First-principles data

Compound & Symmetry & System & Method & Remark & Result \\
\hline
amorphous In2O3 & - & O atom (bonded to 4 In; 3.46 Å from the defect) at interstitial H (charge -1; as a hydroxyl; nearest metals In at 2.6 Å, In at 2.7 Å, In at 2.8 Å, In at 3.5 Å and In at 3.6 Å) & r2SCAN & not checked against measurements; a learned potential made the glass; the structure isn't a minimum in HSE06; it may ionize in a larger cell; metals trap two of the electrons, and in HSE06 such forms are almost never as stable as charge +1; includes a lasting rearrangement of the glass; without the cell's charged background, about 0.2 eV higher per unit of positive charge; with the core hole its sign may differ & O 1s binding energy shift in the initial-state approximation, relative to the O mean in the pristine film 0.33 eV; initial-state O 1s core-level binding energy shift relative to the same atom in the defect-free structure 0.22 eV \\
TS3 for H$_{2}$O$_{2}$ oxidation of the In–As bond in In(OH)$_{2}$(H$_{2}$O)–AsH$_{2}$, an InAs cluster model, in aqueous solution & - & 1 further explicit water, etchant at 1 mol/L, multistep oxidation; at this point: In-As breaks & B3LYP-D4/C-PCM & - & indium–arsenic separation along the bond to the leaving group 3.248 Å; imaginary-mode frequency ν$_{i}$ (magnitude) 50 1/cm \\
HfZrO4 & Pc & La on Zr's site next to W on Hf's site, polar orthorhombic phase, Hf and Zr in alternate (001) planes, charge +1, atom: W with 7 O at 1.84 to 2.28 Å, part of the defect & r2SCAN & - & ground-state q$_{Bader}$(W) 3.04 e \\
a-In-Zn-O (cation ratio In:Zn = 2:1) & - & O atom (bonded to 4 In; 3.41 Å from the defect) at an O vacancy with one H 4.4 Å away (charge -1; as H on metal; the missing O was bonded to 2 In and 2 Zn; the metals nearest to the vacant site are In at 1.8 Å, In at 2.0 Å, Zn at 2.2 Å, Zn at 3.2 Å and In at 3.5 Å) & r2SCAN & such values missed their lab check; a learned potential made the glass; the structure isn't a minimum in HSE06; it may ionize in a larger cell; metals trap two of the electrons, and in HSE06 such forms are almost never as stable as charge +1; the sign means little, as η is near 1 & ¹⁷O C_Q 1.68 MHz; electric-field-gradient (EFG) asymmetry η 0.95 \\